At the r²SCAN+U level, NaMoO2 in P6_3/mmc (temperature: 300) shows a share of the heat-carrying phonons' scattering that is by four-phonon collisions at 300 K by the Boltzmann equation in r2SCAN+U of 10.1 % and a free path beyond which half of the heat is carried at 300 K by the Boltzmann equation in r2SCAN+U of 32.2 nm. According to r²SCAN+rVV10, La4Mg2N4S in P-3m1 has a contrast of the reflectance between polarisations at 555 nm of 8 points.